First-principles data

Ni4Be2Zn2Si (I4mm), (109) surface / DFT-r2SCAN / surface energy σ: 1.7 J/m²
(110)-oriented ThSc₈Nd₇O₂₄ surface (Pm) / DFT-r2SCAN / surface energy σ: 1.2 J/m²
BaIrIn4 (Pmma), (012) surface / DFT-r2SCAN / surface energy σ: 0.8 J/m²
YNHCl (R-3m), (0001) surface / r²SCAN+D4 / surface energy σ: 0.1 J/m²
Co2NiGe3 (Cmmm), (221) surface / DFT-r2SCAN / surface energy σ: 1.5 J/m²
Cu6Hg3Sb4S12 (R3), (3-2-12) surface / DFT-r2SCAN (remark: may be polar) / surface energy σ: 0.4 J/m²
(001)-oriented Cu₄NiK₂F₂ surface (P4/nmm) / DFT-r2SCAN / surface energy σ: 0.1 J/m²
(110)-oriented Nb₂RhO₆ surface (P4₂/mnm) / DFT-r2SCAN / surface energy σ: 0.8 J/m²
(101)-oriented CoMnTi surface (Cmcm) / DFT-r2SCAN / surface energy σ: 2.3 J/m²
(100)-oriented Ga₂Mn surface (P-1) / DFT-r2SCAN / surface energy σ: 1.0 J/m²
(001)-oriented ZrHfInLiS₆ surface (C2) / r²SCAN+rVV10 / surface energy σ: 0.3 J/m²
(10-14)-oriented Al₃C surface (R-3m) / r²SCAN+rVV10 / surface energy σ: 1.3 J/m²
(10-13)-oriented Ga₂MgLuSrS₆F surface (P312) / r²SCAN+rVV10 / surface energy σ: 0.7 J/m²
SnSb3S3Br5 (P1), (10-1) surface / r²SCAN+rVV10 / surface energy σ: 0.2 J/m²
(10-11)-oriented ScHoB₄ surface (P6/mmm) / DFT-r2SCAN / surface energy σ: 2.5 J/m²
(011)-oriented uranyl sulfate surface (P2₁/c) / r²SCAN+rVV10 / surface energy σ: 0.5 J/m²
(10-11)-oriented 6H-TcBaO₃ surface (P6₃/mmc) / DFT-r2SCAN (remark: may be polar) / surface energy σ: 1.3 J/m²
NbCoSi (Pnma), (112) surface, no spin / DFT-r2SCAN / surface energy σ: 2.7 J/m²
(110)-oriented SnBaNaSbO₆ surface (F-43m) / DFT-r2SCAN / surface energy σ: 1.4 J/m²
(310)-oriented ZnMg₂SeS₂ surface (Cmc2₁) / DFT-r2SCAN / surface energy σ: 0.5 J/m²
(001)-oriented RuNiTe₄ surface (P2₁/c) / r²SCAN+rVV10 / surface energy σ: 0.8 J/m²
LiAlC (R-3m), (0001) surface / DFT-r2SCAN / surface energy σ: 0.5 J/m²
(131)-oriented Nb₅N₈ surface (Cmm2) / DFT-r2SCAN (remark: perhaps lowered by a distortion) / surface energy σ: 1.3 J/m²
(11-1)-oriented Hg₁₁GdPSe₄S₇ surface (Pc) / r²SCAN+rVV10 / surface energy σ: 0.4 J/m²